{"compound": "Mg₂CdZnSe₃S", "space_group": "Cm, no. 8", "method": "hybrid DFT (HSE06)", "remark": "doubtful: it includes the strain energy of another functional's geometry", "alloy formation enthalpy from the I4̄2m parent compounds Mg₂CdZnSe₄ and Mg₂CdZnS₄ [meV atom⁻¹]": 3.655}